Calculated properties

Within r2SCAN on HSE06 geometries, a Ga-on-N antisite in alpha-gallium nitride (charge -1, spin 1/2, about Cs symmetry, nucleus: Ga with 3 N at 1.94 to 1.99 Å and 1 Ga at 2.22 Å, 2.22 Å from the atom with the most spin, mean of 2 alike) (remark: the isotropic part lacks core polarization; in a test radical the isotropic part was over 25% off the all-electron value) is found to have an A$_{iso}$(⁶⁹Ga) of 203 MHz and a ⁶⁹Ga anisotropic hyperfine parameter b (A∥ = a + 2b) of 23.6 MHz.